{"compound": "AgK2P", "space_group": "Cmcm", "method": "r²SCAN+rVV10", "formation energy [eV per atom]": -0.44}
{"compound": "Li2O2", "space_group": "P-6m2", "method": "r²SCAN", "formation energy [eV per atom]": -1.50, "experiment": "Li2O2 (P63/mmc): formation enthalpy -151.2 kcal/mol (298 K)"}
{"compound": "Re7Sr4O28Br", "space_group": "P-4", "system": "non-spin-polarized", "method": "r²SCAN", "formation energy [eV per atom]": -2.18}
{"compound": "CsBi2CuS4", "space_group": "Cmc21", "method": "r²SCAN+rVV10", "formation energy [eV per atom]": -0.67}
{"compound": "CsAsO2", "space_group": "P-4", "method": "r²SCAN", "formation energy [eV per atom]": -1.58}
{"compound": "NbP5O15", "space_group": "P1", "method": "r²SCAN", "formation energy [eV per atom]": -2.28}
{"compound": "Pb3TlS4", "space_group": "Pm-3m", "method": "r²SCAN", "formation energy [eV per atom]": -0.56}
{"compound": "ikunolite (Bi4S3)", "space_group": "R-3m", "method": "r²SCAN+rVV10", "formation energy [eV per atom]": -0.28}